First-principles data

Within DD-PBE0 on HSE06 geometries, a Pd dopant on a Si site in 4H-SiC [P6$_{3}$mc] (4H stacking, Q = -2 e, electron spin 1, hexagonal (h) Si position, defect symmetry ≈ C_3v) (remark: the ground state is unsure) is found to have a combined contribution of all carbon atoms to the net spin magnetisation of 1.02 electrons, a combined contribution of all palladium atoms to the net spin magnetisation of 0.73 electrons and a combined contribution of all silicon atoms to the net spin magnetisation of 0.24 electrons.